| compound | system | theory | mean length of its Ga-N bonds to the surface (before the kick) [Å] | Ga-O bond length within the group (before the kick) [Å] | O-H bond length within the group (before the kick) [Å] | total Bader charge of the group (before the kick) [e] | Bader charge of the kicked Ga (before the kick) [e] | mean Bader charge of the N bonded to it (before the kick) [e] |
|---|---|---|---|---|---|---|---|---|
| GaN (10-10) bearing one OH on every topmost Ga atom and one H on every topmost N atom | recoil ejection of Ga(OH) from the surface, whole Ga(OH) group kicked along the outward surface normal, 3 Ga–N bonds to the surface, group's Ga atom 2.15 Å below the topmost atom, 0.99 nm² cell, 0 K | r2SCAN | 1.95 | 1.83 | 0.97 | 1.03 | 1.69 | -1.58 |